## InGa3Al2As2Sb4 [P1, #1]
DFT-PBEsol results
volume: 28 Å³ per atom

## FrHO [Cmc21, #36]
DFT-PBEsol results
volume: 19 Å³ per atom

## SrMgCdSbBi [Cm, #8]
PET-OMat-S (machine-learned potential) results
volume: 32 Å³ per atom

## Rb2PdH2 [I4/mmm, #139]
PET-OMat-S (machine-learned potential) results
volume: 25 Å³ per atom